Simulation summary

[transition-state theory on optB88-vdW//r²SCAN+rVV10] NH₂/NH-terminated amorphous Si₃N₄ (4.3 NH₂/nm², 4.3 NH/nm²), reaction N-H* + WOCl4 → N-WCl4(OH)*, 1.16 nm² periodic slab, gas held at 10 Pa (remark: r2SCAN+rVV10 missed its lab check on sticking probabilities; includes a surface proton's move; its edge-sharing tetrahedra may be unusually reactive; one patch of a glass that a learned potential made; other bonds change too; the slab has a lower form): log10 k_fwd (k_fwd in s⁻¹, adsorbed reactant) at 250 °C = 0.3
[transition-state theory on optB88-vdW//r²SCAN+rVV10] OH-terminated amorphous SiO₂ (4.1 OH nm⁻²), reaction [C5H9O2]* + HfCp(NMe2)3 → NMe2* + [C5H9O2]Hf(C5H5)(NMe2)2 (HfCp(NMe2)3 = (cyclopentadienyl)tris(dimethylamido)hafnium) at a full inhibitor layer of pivalic acid (bound by tBuCOOH + OH* → C5H9O2* + H2O; 2.8 per nm²), less one molecule per cell,, 1.45 nm² periodic slab, gas held at 10 Pa (remark: not checked against measurements; from a constrained structure, not a true saddle; one patch of a glass that a learned potential made; the slab has a lower form; with estimated vibrations): log10 k_fwd (k_fwd in s⁻¹, adsorbed reactant) at 250 °C = -8.4
[transition-state theory on rev-vdW-DF2//r²SCAN+rVV10] bare Ru(0001), reaction Hf(NMe2)4 → Hf(NMe2)3* + NMe2* (Hf(NMe2)4 = tetrakis(dimethylamido)hafnium) at a full inhibitor layer of benzenethiol (bound by PhSH → C6H5* + S* + ½ H2; 1.9 per nm²), 1.57 nm² cell, gas at 10 Pa (remark: not checked against measurements; an unconfirmed saddle; the inhibitors move aside, over an unknown barrier; with estimated vibrations): log10 k_fwd (k_fwd in s⁻¹, adsorbed reactant) at 250 °C = -13.0
[transition-state theory on HSE06-D3(BJ)//r²SCAN+rVV10] OH-terminated amorphous Al₂O₃ (7.2 OH nm⁻²), reaction O-[C4H12NSi]* + MoCl5 → O-MoCl4* + [C4H12NSi]Cl at a full inhibitor layer of bis(dimethylamino)dimethylsilane (bound by SiMe2(NMe2)2 + H* → SiC4H12N* + C2H7N; 1.8 per nm²), less one molecule per cell,, 1.11 nm² periodic slab, gas held at 10 Pa (remark: not checked against measurements; an unconfirmed saddle; one patch of a glass that a learned potential made; other bonds change too; the slab has a lower form; with estimated vibrations): log10 k_fwd (k_fwd in s⁻¹, adsorbed reactant) at 400 °C = 6.5
[transition-state theory on ωB97M-V//r²SCAN+rVV10] OH-terminated amorphous HfO₂ (6.7 OH nm⁻²), reaction [C5H7O2]* + Hf(OtBu)4 → OtBu* + [C5H7O2]Hf(OtBu)3* (Hf(OtBu)4 = tetrakis(tert-butoxo)hafnium) at a full inhibitor layer of acetylacetone (enol) (bound by Hacac + OH* → C5H7O2* + H2O; 3.3 per nm²), less one molecule per cell,, 1.19 nm² periodic slab, gas held at 10 Pa (remark: not checked against measurements; an unconfirmed saddle; crowded by its periodic images; one patch of a glass that a learned potential made; with estimated vibrations): log10 k_fwd (k_fwd in s⁻¹, adsorbed reactant) at 250 °C = -8.6
[transition-state theory on optB88-vdW//r²SCAN+rVV10] bare TiN(100), reaction Ru(tmm)(CO)3 → Ru(tmm)(CO)2* + CO* (Ru(tmm)(CO)3 = tricarbonyl(trimethylenemethane)ruthenium) at a full inhibitor layer of butyltrihydroxysilane (bound by Si(nBu)(OH)3 → SiC4H11O3* + ½ H2; 5.6 per nm²), less one molecule per cell,, 1.78 nm² cell, gas at 10 Pa (remark: not checked against measurements; from a constrained structure, not a true saddle; with estimated vibrations): log10 k_fwd (k_fwd in s⁻¹, adsorbed reactant) at 250 °C = -57.7
[transition-state theory on optB88-vdW//r²SCAN+rVV10] bare (110) face of tungsten, reaction Hf(NMe2)4 → Hf(NMe2)3* + NMe2* (Hf(NMe2)4 = tetrakis(dimethylamido)hafnium) at a full inhibitor layer of hexanethiol (bound by HexSH → C6H13S* + ½ H2; 6.1 per nm²), less one molecule per cell,, 1.48 nm² periodic slab, gas held at 10 Pa (remark: not checked against measurements; from a constrained structure, not a true saddle; the reference layer relaxed to a lower form; with estimated vibrations): log10 k_fwd (k_fwd in s⁻¹, adsorbed reactant) at 250 °C = -63.4